Computed values

Calculations on a surface Ni atom (bonded to H, 6 Al and 4 Ni; 0.1 Å below the adsorbate-free surface's top heavy atom; one of 2 alike) beside reacted H2Se (split into Se (on Al and Ni) and 2 × H (on Ni)) on bare NiAl(110) (coverage 1.08 per nm²) with PBEsol ΔSCF on r2SCAN+rVV10 geometries (remark: its lab check passed, but had no case like this; other products may be lower) yield a Ni 2p3/2 binding energy (referenced to the Fermi level, calibrated to one measured line) of 852.72 eV and a Ni 2p3/2 core-level shift with respect to the substrate line of -0.15 eV.